First-principles data

DFT-r2SCAN predicts that a Ga atom (bonded to 4 O and 1 H; to 4 O without the defect; 1.80 Å from the defect) at interstitial H (charge -1; as H on metal; nearest metals Zn at 1.8 Å, Ga at 1.8 Å, In at 2.1 Å, In at 2.7 Å and Zn at 3.1 Å) in amorphous InGaZnO4 (remark: not checked against measurements; a learned potential made the glass; usually not the lowest form at this charge; without the cell's charged background, about 0.2 eV higher per unit of positive charge; with the core hole its sign may differ) has an initial-state Ga 1s core-level binding energy shift relative to the Ga average in the defect-free film of -0.16 eV and an initial-state Ga 1s core-level binding energy shift relative to the same atom in the defect-free structure of -0.11 eV.

RPBE//r2SCAN+rVV10 predicts that the etch step (*O)SiF3 + HF(g) + NH3(g) → *OH + NH3(g) + SiF4(g) (HF breaking the last Si-O back bond, with NH3 as the proton's relay; once the site has reacted with 2 HF) on amorphous SiO2 surface bearing 4.1 OH per square nanometre (one Si at the site coordinated before the step to F at 1.56, 1.57 and 1.57 Å and O at 1.60 Å, 1.45 nm² simulation cell) (remark: r2SCAN+rVV10 missed its lab check on barriers; one patch of a glass that a learned potential made; one site of one small amorphous model; the surface is metastable, as it has a lower form) has an activation energy barrier, intermediate as reference of 0.28 eV, an E_TS relative to the separated reactants of -0.40 eV, a reverse activation energy from an intermediate of 0.44 eV and an overall barrier including desorption (largest rise from any state to a later one) of 0.41 eV.